1. antiparallel bilayer SnS$_2$ with AbC AcB stacking, stacking read from the bottom up, capitals denote anions, electrostatically doped in a symmetric double-gate geometry, carrier temperature 300 K, ions clamped: DFT-LDA (remark: not checked against measurements; rough if the carriers fill a light pocket) Fermi level position with respect to the VBM for 3×10¹³ holes/cm² 22 meV, Fermi level position with respect to the VBM for 1×10¹³ holes/cm² 52 meV, Fermi level position with respect to the VBM for 0.3×10¹³ holes/cm² 84 meV, μ − E$_{CBM}$ at an areal electron density of 0.3×10¹³ cm⁻² -38 meV, μ − E$_{CBM}$ at an areal electron density of 1×10¹³ cm⁻² 2 meV, μ − E$_{CBM}$ at an areal electron density of 3×10¹³ cm⁻² 57 meV
2. antiparallel bilayer SnSe$_2$ with AbC AcB stacking, stacking read from the bottom up, capitals denote anions, electrostatically doped in a symmetric double-gate geometry, carrier temperature 300 K, ions clamped: DFT-LDA (remark: not checked against measurements; rough if the carriers fill a light pocket) Fermi level position with respect to the VBM for 3×10¹³ holes/cm² 0 meV, Fermi level position with respect to the VBM for 1×10¹³ holes/cm² 36 meV, Fermi level position with respect to the VBM for 0.3×10¹³ holes/cm² 70 meV, μ − E$_{CBM}$ at an areal electron density of 0.3×10¹³ cm⁻² -36 meV, μ − E$_{CBM}$ at an areal electron density of 1×10¹³ cm⁻² 5 meV, μ − E$_{CBM}$ at an areal electron density of 3×10¹³ cm⁻² 67 meV
3. antiparallel bilayer PtS$_2$ with AbC AcB stacking, stacking read from the bottom up, capitals denote anions, electrostatically doped in a symmetric double-gate geometry, carrier temperature 300 K, ions clamped: DFT-LDA (remark: not checked against measurements; rough if the carriers fill a light pocket) Fermi level position with respect to the VBM for 3×10¹³ holes/cm² 14 meV, Fermi level position with respect to the VBM for 1×10¹³ holes/cm² 48 meV, Fermi level position with respect to the VBM for 0.3×10¹³ holes/cm² 81 meV, μ − E$_{CBM}$ at an areal electron density of 0.3×10¹³ cm⁻² -59 meV, μ − E$_{CBM}$ at an areal electron density of 1×10¹³ cm⁻² -24 meV, μ − E$_{CBM}$ at an areal electron density of 3×10¹³ cm⁻² 14 meV
4. an antiparallel bilayer of MoSe2 on WSe2 in AbA BaB stacking, sites lettered from the bottom, anions in capitals, strained to a common lattice, doped by two symmetric gates, carriers at 300 K, atoms held fixed: DFT-LDA (remark: not checked against measurements; rough if the carriers fill a light pocket) Fermi level position with respect to the VBM for 3×10¹³ holes/cm² -52 meV, Fermi level position with respect to the VBM for 1×10¹³ holes/cm² 0 meV, Fermi level position with respect to the VBM for 0.3×10¹³ holes/cm² 38 meV, μ − E$_{CBM}$ at an areal electron density of 0.3×10¹³ cm⁻² -66 meV, μ − E$_{CBM}$ at an areal electron density of 1×10¹³ cm⁻² -32 meV, μ − E$_{CBM}$ at an areal electron density of 3×10¹³ cm⁻² 3 meV
5. a 4-layer stack of BN in Ab Bc Ca Ab stacking, sites lettered from the bottom, anions in capitals, doped by two symmetric gates, carriers at 300 K, atoms held fixed: r2SCAN+rVV10 (remark: not checked against measurements; rough if the carriers fill a light pocket) Fermi level position with respect to the VBM for 3×10¹³ holes/cm² 1 meV, Fermi level position with respect to the VBM for 1×10¹³ holes/cm² 29 meV, Fermi level position with respect to the VBM for 0.3×10¹³ holes/cm² 56 meV
6. 3-layer InSe in γ-type (AbbA BccB CaaC) stacking, stacking read from the bottom up, capitals denote anions, electrostatically doped in a symmetric double-gate geometry, carrier temperature 300 K, ions clamped: rev-vdW-DF2 (remark: not checked against measurements; rough if the carriers fill a light pocket) Fermi level position with respect to the VBM for 3×10¹³ holes/cm² 14 meV, Fermi level position with respect to the VBM for 1×10¹³ holes/cm² 50 meV, Fermi level position with respect to the VBM for 0.3×10¹³ holes/cm² 83 meV, μ − E$_{CBM}$ at an areal electron density of 0.3×10¹³ cm⁻² 66 meV, μ − E$_{CBM}$ at an areal electron density of 1×10¹³ cm⁻² 145 meV, μ − E$_{CBM}$ at an areal electron density of 3×10¹³ cm⁻² 406 meV